When the reaction Hf(NMe2)4 → C8H23HfN4* + H* (by C-H scission; Hf(NMe2)4 = tetrakis(dimethylamido)hafnium) at a full inhibitor layer of pinacolborane (bound by HBpin → BC6H12O2* + ½ H2; 2.7 per nm²) on bare W(110) (1.48 nm² cell, gas at 10 Pa) is calculated with transition-state theory on rev-vdW-DF2//r2SCAN+rVV10 (remark: not checked against measurements; a product has no bond to the surface, and might desorb; with estimated vibrations), the common logarithm of the rate coefficient for the reverse process (per second) at 250 °C is -1.1.
We ran transition-state theory on rev-vdW-DF2//r2SCAN+rVV10 on the reaction [C5H9O2]* + HfCl4 → Cl* + [C5H9O2]HfCl3* at a full inhibitor layer of pivalic acid (bound by tBuCOOH → C5H9O2* + ½ H2; 3.4 per nm²) on clean (111) facet of Cu (lateral cell area 1.48 nm², under 10 Pa of gas) (remark: not checked against measurements; a chelated product may be lower; a product has no bond to the surface, and might desorb; from a constrained structure, not a true saddle; the top may be a constrained point on the way into the layer; with estimated vibrations) and found that its common logarithm of the rate coefficient for the reverse process (per second) at 250 °C is 0.8.
When the reaction C2F3O2* → C2F3O* + O* at a full inhibitor layer of CF3COOH (bound by CF3COOH → C2O2F3* + ½ H2; 6.3 per nm²) on clean (0001) facet of Ru (in-plane cell area 1.57 nm²) is calculated with transition-state theory on r2SCAN+rVV10 (remark: this method missed its lab check on layers' densities and losses; the products may lie far above their lowest places; with estimated vibrations), the common logarithm of the rate coefficient for the reverse process (per second) at 250 °C is 8.5.
When the reaction MoCl5 → MoCl4* + Cl* on hydroxylated monoclinic HfO2(-111), with 2.3 terminal OH and 2.3 bridging OH per nm² (1.31 nm² cell, gas at 10 Pa) is calculated with transition-state theory on optB88-vdW//r2SCAN+rVV10 (remark: r2SCAN+rVV10 missed its lab check on sticking probabilities; a higher saddle may lie on the way; an unconfirmed saddle; from a constrained structure, not a true saddle; other bonds change too; the saddle covers only part of the step; the saddle may be that of another motion), the common logarithm of the rate coefficient for the reverse process (per second) at 250 °C is 6.7.
When the reaction Ru(dmbd)(CO)2* + H2 → Ru(dmbd)(CO)2(H2) (which leaves the surface) on wurtzite CoO(0001) with 5.7 bridging OH per nm² (a model of cobalt's native oxide), carrying the product of Ru(dmbd)(CO)3 → Ru(dmbd)(CO)2* + CO (lateral cell area 1.40 nm², under 10 Pa of gas) is calculated with transition-state theory on optB88-vdW//r2SCAN+rVV10 (remark: not checked against measurements; other bonds change too; this method nearly closes the oxide's gap), the common logarithm of the rate coefficient for the reverse process (per second) at 250 °C is 7.6, the Arrhenius-form activation energy for release of the gaseous product from the surface at 250 °C is 1.08 eV and the log10[k_des(product) (s⁻¹)] at 250 °C is 7.7.
When the reaction [C4H9S]* + LaCp3 → C5H5* + [C4H9S]La(C5H5)2 (LaCp3 = tris(cyclopentadienyl)lanthanum) at a full inhibitor layer of butanethiol (bound by BuSH → C4H9S* + ½ H2; 5.6 per nm²), less one molecule per cell, on clean TiN (100) facet (lateral cell area 1.78 nm², under 10 Pa of gas) is calculated with transition-state theory on rev-vdW-DF2//r2SCAN+rVV10 (remark: not checked against measurements; from a constrained structure, not a true saddle; in the adsorbed product the ligand only bridges to the surface; other bonds change too; the reference layer relaxed to a lower form; the top may be a constrained point on the way into the layer; with estimated vibrations), the common logarithm of the rate coefficient for the reverse process (per second) at 250 °C is 10.5.
When the reaction MoCl5 → MoCl4* + Cl* at a full inhibitor layer of butyltrihydroxysilane (bound by Si(nBu)(OH)3 → SiC4H11O3* + ½ H2; 5.2 per nm²), less one molecule per cell, on clean (110) facet of Mo (lateral cell area 1.54 nm², under 10 Pa of gas) is calculated with transition-state theory on optB88-vdW//r2SCAN+rVV10 (remark: not checked against measurements; each molecule is taken to wait as the bound ion; from a constrained structure, not a true saddle; the reference layer relaxed to a lower form; the top is only an upper limit; the top may be a constrained point on the way into the layer; with estimated vibrations), the common logarithm of the rate coefficient for the reverse process (per second) at 400 °C is 5.7.
When the reaction Mo(MeCp)(CO)(NO)* + H2 → MoH(MeCp)(CO)(NO)* + H* (with that H on an atom that held the fragment, with further changes of bonds) on amorphous MoO3 with 4.1 OH per nm² (a model of molybdenum's native oxide), carrying the product of Mo(MeCp)(CO)2(NO) → Mo(MeCp)(CO)(NO)* + CO (1.46 nm² cell, gas at 10 Pa) is calculated with transition-state theory on optB88-vdW//r2SCAN+rVV10 (remark: not checked against measurements; a spin crossing wasn't calculated; one patch of a glass that a learned potential made; other bonds change too; the precursor's own reaction is doubtful), the common logarithm of the rate coefficient for the reverse process (per second) at 250 °C is 3.8.